r²SCAN+SOC predicts that rhodium metal (Im3̄m) has a DOS within ~0.2 eV of EF of 1.534 states/eV per atom, a maximum local spin moment of 0.763 μB, a maximum absolute local orbital moment of 0.075 μB and an energy relative to the face-centred cubic (fcc) structure of 326.4 meV/atom.